Mg$_8$IrAg$_2$ (space group C2/m, #12) by DFT-r2SCAN → states at the Fermi level per eV per atom of its element (Ir 5d) 0.44, states at the Fermi level per eV per atom of its element (Ag 4d) 0.022